Simulation summary

Q: What does r2SCAN+rVV10 give for F-43m CdTe(100) on I41/a HfGeO4(001)?
A: The work of separation is 0.444 J/m², the shortest distance across is 2.41 Å and the interface dipole is 0.125 eV.

Task: estimate the r2SCAN+rVV10 result for Al(111) on YGa2(0001).
Answer: work of separation 2.35 J/m², shortest distance across 2.89 Å and contact potential 0.280 eV

Q: What does r2SCAN+rVV10 give for In(101) on Ca(111)?
A: The work of separation is 1.54 J/m², the shortest distance across is 3.11 Å and the contact potential is 0.804 eV.

Q: What does r2SCAN+rVV10 give for YPd3(111) on As(0001)?
A: The work of separation is 1.68 J/m², the shortest distance across is 2.43 Å and the contact potential is -0.277 eV.

Task: estimate the r2SCAN+rVV10 result for F-43m GaSb(110) on F-43m ScPtSb(110).
Answer: work of separation 1.82 J/m², shortest distance across 2.72 Å and interface dipole 0.0447 eV

Q: What does r2SCAN+rVV10 give for NaRhO2(10-14) on NaCl(100)?
A: The work of separation is 0.451 J/m², the shortest distance across is 2.43 Å and the interface dipole is 0.454 eV.

Q: What does r2SCAN+rVV10 give for Fm-3m Na2Se(111) on Fm-3m SrCl2(111), fit 2?
A: The work of separation is 0.171 J/m², the shortest distance across is 2.73 Å and the interface dipole is 0.0749 eV.

Q: What does r2SCAN+rVV10 give for PrMg2(111) on Ru(0001)?
A: The work of separation is 3.37 J/m², the shortest distance across is 2.55 Å and the contact potential is -1.88 eV.